{"compound": "PaOsPO", "space_group": "P4/nmm", "method": "r2SCAN + SOC", "r2SCAN gap with the coupling [eV]": 0.00}
{"compound": "Fr5AgO2Se", "space_group": "P4/mmm", "method": "r2SCAN + SOC", "r2SCAN gap with the coupling [eV]": 1.06}